First-principles data

Formula; Functional; Remark; log10 of the upper limit to the high-pressure-limit rate constant (s⁻¹) at 200 °C; log10 of the upper limit to the high-pressure-limit rate constant (s⁻¹) at 300 °C; log10 of the upper limit to the high-pressure-limit rate constant (s⁻¹) at 400 °C
gas-phase reaction BiCl2I → BiCl2 + I; a collision-limit estimate on r²SCAN-D4//PBE0-D3(BJ); not checked against measurements; -5.3; -1.5; 1.1